| Crystal | Space group | System | Theory | Remark | Result |
|---|---|---|---|---|---|
| bare α-Al₂O₃(0001) slab | - | ordered monolayer of the sulfonic acid C6H6O3S (R-SO3H → RSO3* + H*, R = phenyl, H* on a surface anion), areal density 3.41 nm⁻², 2-molecule supercell | rev-vdW-DF2 | not checked against measurements | monolayer formation energy per molecule from the uncoated substrate and the vapor (negative values favorable) -3.05 eV; energy change per unit area on reaction of the gas with the uncoated surface (negative if energy is released) -10.4 eV/nm² |
| bixbyite In₂O₃ | - | Co(In) defect, charge +1, spin 1/2, on the In site with 6 O at a mean 2.18 Å, about S6 symmetry, nucleus: In with 6 O at 2.17 to 2.21 Å, 5.07 Å from the atom with the most spin, mean of 6 alike | hybrid DFT (HSE06) | the isotropic part lacks core polarization | A(¹¹⁵In) principal value (smallest in magnitude) 2.27 MHz; A(¹¹⁵In) principal value (second largest in magnitude) 2.42 MHz; principal ¹¹⁵In hyperfine coupling constant of largest magnitude 2.75 MHz |
| near-interface V_O, amorphous HfO₂ on 1L WS₂ | - | 3.2 Å into the amorphous HfO2 from interface 1, total charge +1, reaction: H in the O vacancy → the vacancy + H on a nearby anion | r2SCAN+rVV10 + harmonic transition-state theory | one path at one site in one model; only H's modes are counted; no tunnelling; not checked against measurements | hydrogen/deuterium rate ratio of the forward reaction at 125 °C 1.7; hydrogen/deuterium rate ratio of the forward reaction at 400 °C 1.5 |
| abstraction Ga(CH₃)₃(g) + H(g) → Ga(CH₂)(CH₃)₂(g) + H₂(g) | - | - | ωB97X-D3(BJ) | - | Hirshfeld charge q(Ga) in the first product 0.49 e; length of the new H-H bond in the second product 0.76 angstrom; Mayer bond order of the new H-H bond in the second product 1.00 |
| B20 RhSi | - | - | TASK | not checked against measurements | G/A (ballistic) across (001) 0.0948 ×10¹⁵ S/m²; G/A (ballistic) across (110) 0.0975 ×10¹⁵ S/m²; G/A (ballistic) across (111) 0.0992 ×10¹⁵ S/m²; direction-averaged specific Sharvin conductance 0.0975 ×10¹⁵ S/m² |
| polar-oriented GaN with SiO₂ overlayers | - | N atom (bonded to 3 Ga at 1.84 Å; 0.0 Å from the defect's centre; 1.0 Å into the GaN from the interface at the N face (000-1) of GaN) at an N dangling bond (backed by three Ga) (charge -1; 1.0 Å into the GaN from the interface at the N face (000-1) of GaN) in a stack | PBEsol ΔSCF on HSE06 geometries | atoms' shifts narrowly missed their lab check; one small model of the interface | N 1s XPS peak shift towards higher binding energy from the mean peak position inside defect-free GaN -1.83 eV; initial-state term of the N 1s XPS chemical shift, measured from the mean peak position within the GaN layer of the defect-free model -1.98 eV; N 1s CLS, final-state term (zero at the mean line inside defect-free GaN) 0.15 eV |
| a shorted capacitor of wurtzite Zn0.67Mg0.33O (0001) between Ti-ended TiN(111) electrodes | - | 8 cation planes thick, ordered alloy with zigzag chains of the rarer cation, rock-salt TiN strained to fit the film, single domain | r2SCAN+rVV10 | not checked against measurements; the electrode is strained by up to 6.1%; an interface reacted | mid-film ε⊥ (vs. bulk clamped to the film's in-plane lattice) 0.5 % |
| amorphous indium zinc oxide with an atomic In:Zn ratio of 1:3 | - | Zn atom (bonded to 4 O; 2.60 Å from the defect) at interstitial H (charge -1; as a hydroxyl; nearest metals Zn at 2.4 Å, Zn at 2.5 Å, Zn at 2.6 Å, Zn at 2.6 Å and Zn at 2.7 Å) | HSE06 on r2SCAN geometries | such values missed their lab check; a learned potential made the glass; it may ionize in a larger cell; metals trap two of the electrons, and in HSE06 such forms are almost never as stable as charge +1 | C_Q(⁶⁷Zn) 22.0 MHz |
| OH-terminated amorphous SiO₂ (4.1 OH nm⁻²) | - | reaction O-H* + Mo(PhEt)2 → O-Mo(PhEt)(PhEt·H)* (Mo(PhEt)2 = bis(ethylbenzene)molybdenum) at a full inhibitor layer of bis(dimethylamino)dimethylsilane (bound by SiMe2(NMe2)2 + H* → SiC4H12N* + C2H7N; 2.1 per nm²), surface cell area 1.45 nm², p = 10 Pa | transition-state theory on optB88-vdW//r2SCAN+rVV10 | not checked against measurements; one patch of a glass that a learned potential made; the product can fall back, so it assumes a further step that takes 1 s; the slab has a lower form; with estimated vibrations | log10 of the net rate per site in s⁻¹ at 150 °C, ignoring competing reactions -20.7; log10 of the net rate per site in s⁻¹ at 250 °C, ignoring competing reactions -19.7; log10 of the net rate per site in s⁻¹ at 350 °C, ignoring competing reactions -19.1 |
| isolated neutral Be–Mo atom pair | - | positive sign corresponds to δ+ on Mo, lowest electronic state obtained | scalar-relativistic r2SCAN | - | dipole moment with the atoms 0.8 Å apart 3.55 D; dipole moment with the atoms 0.9 Å apart 3.61 D; dipole moment with the atoms 1 Å apart 3.62 D; dipole moment with the atoms 1.1 Å apart 3.62 D; dipole moment with the atoms 1.2 Å apart 3.62 D; dipole moment with the atoms 1.3 Å apart 1.83 D |
| β-ZrF4(100) with one added ZrF4 unit | - | ligand transfer F* + Al(CH3)3 → CH3* + AlF(CH3)2, which hands CH3 to the added Zr atom (originally bonded to 6 F), 1.54 nm² cell | rev-vdW-DF2//r2SCAN+rVV10 | r2SCAN+rVV10 missed its lab check on barriers; a lower path may exist; the product has a lower form | Ea,overall (largest rise from any state to a later one, incl. desorption) 2.15 eV |
| CH₃NCH₂ adsorbed on silicon-terminated C54-TiSi₂(111) after deposition of 8.8 at./nm² of silicon | - | supercell area of 1.36 nm² | r2SCAN+rVV10//rev-vdW-DF2 | the same calculation in rev-vdW-DF2 missed its lab check on clean surfaces | adsorption energy E_ads (negative = bound) -1.70 eV; shift in adsorption energy vs. the clean surface (positive if weaker) 0.21 eV |
| wurtzite AlN | P6₃mc | Cᵢ defect, N↑ − N↓ equivalent to 1 μB at q = +1 and 2 μB at q = 0 | HISS + one-dimensional multiphonon theory with HSE06 coupling | the spin is unsure; depends on where the coupling is taken; such values missed their lab check badly, and real capture can be far faster | direct MPE hole capture cross section at 300 K (initial charge 0) 5.3e-23 cm² |
| AlCpI2 adsorbed on Al/Sc-terminated Al3Sc(111) | - | - | rev-vdW-DF2 | - | d_max(Al-I) within the adsorbate 2.80 angstrom |
| appearance of Cl⁺ from gaseous CaCl₂ under electron impact (co-products: CaCl + 2 e⁻) | - | - | CCSD(T)//ωB97X-D3(BJ) | not checked against measurements | thermochemical threshold Eth(0 K) 17.88 eV |
| ZB InP | - | Pᵢ defect, charge +2, spin 1/2, about C3v symmetry, nucleus: P with 4 In at 2.50 to 2.57 Å, 4.93 Å from the atom with the most spin, mean of 3 alike | DD-PBE0 on HSE06 geometries | this charge is never the stable one | net spin within the atom's Voronoi cell 0.011 electrons |
| clean Si(001)-(2×1) under +3.0% biaxial strain | - | reaction As (second layer) + Si (top layer) → As (top layer) + Si (second layer) (direct exchange between the top two layers; the two bonded atoms swap places directly, with no adatom or vacancy to help), 2.51 nm² supercell | RPBE//r2SCAN+rVV10 | not checked against measurements; a bare dimer is flat rather than buckled in some state; a higher saddle may lie on the way; a structure isn't fully relaxed; its electronic state is in doubt; on this stretched face a flat dimer may be lower | reaction barrier 1.16 eV; Eb,rev from an intermediate state 1.81 eV |
| gas-phase dissociation Co(MeCp)H → CoH + MeCp | - | - | B2GP-PLYP-D3(BJ)//ωB97X-D3(BJ) | not checked against measurements; spin-contaminated; an electronic state is unsure | bond dissociation energy (BDE) at 0 K 3.67 eV |
| HfZrO₄ | Pc | nearest-neighbor V(Zr)–V(O) pair, ordered phase of the alloy, minimum-energy defect configuration at each q | DD-r2SCAN | not checked against measurements | Ω_rel for q = -3 with EF at the valence-band maximum 6.5 Å³; relaxation volume at charge -3, Fermi level at the bottom of the conduction band 0.0 Å³ |
| methylated silica glass (SiCOH) with equal numbers of methyl groups and Si atoms (simulation cell Si₂₂C₂₂O₃₃H₆₆) | - | one He atom, at the top of the barrier in one periodic cell's bottleneck, closest contact 2.26 Å between He of the gas and H of the glass, opening centred 1.49 Å from the nearest atom of the undisturbed structure | r2SCAN+rVV10 | the glass is a bond-switching model | highest harmonic frequency from the guest-only partial Hessian 280 cm⁻¹; 2nd highest harmonic normal-mode frequency of the gas species with the glass network fixed 260 cm⁻¹ |
| free-standing (011) slab of monoclinic (P21/c) HfO₂ with 8 cation layers | - | after replacement of 1 O with 1 NH per 37 Å² on each of the two surfaces | r2SCAN+rVV10 | not checked against measurements; sensitive to the arrangement of H | magnitude of the vacuum-level step across the film 0.01 eV; ionization energy shift with respect to the bare film (referenced to the bulk band edge, average of both faces) 0.04 eV |
| gaseous Hf(CH3O)(MeCp)2(CH3) | - | 10 Pa in 100 Pa of N2 | unimolecular rate theory on r2SCAN-D4//PBE0-D3(BJ) | the same calculation in ωB97M-V missed its lab check on main-group rates | log10 of the total first-order rate constant for one-step unimolecular decomposition, in s⁻¹, at 100 °C -8.3; log10 of the total first-order rate constant for one-step unimolecular decomposition, in s⁻¹, at 200 °C -4.0; log10 of the total first-order rate constant for one-step unimolecular decomposition, in s⁻¹, at 300 °C -1.2; log10 of the total first-order rate constant for one-step unimolecular decomposition, in s⁻¹, at 400 °C 0.8; temperature at which the total single-step unimolecular decomposition rate constant reaches 0.01 s⁻¹ 265 °C |
| P_Te in free-standing monolayer 2H-MoTe₂ | - | - | r2SCAN+rVV10 with spin–orbit coupling | such values missed their lab check | charge-state transition level (+1/0) referenced to the VBM -0.22 eV; charge-state transition level (+1/0) under the CBM 1.26 eV; (+1/0) charge transition level relative to the vacuum level -5.17 eV; charge-state transition level (0/-1) referenced to the VBM 0.42 eV; charge-state transition level (0/-1) under the CBM 0.61 eV; (0/-1) charge transition level relative to the vacuum level -4.52 eV |
| non-crystalline AlF₃ | - | reaction Al(NMe2)2* + F* + HNMe2(g) → Al(NMe2)3* + HF(g) at a top Al atom (originally bonded to 5 F), 1.39 nm² supercell | RPBE//r2SCAN+rVV10 | not checked against measurements; one site of one small amorphous model | energy of reaction for ligand uptake 1.38 eV |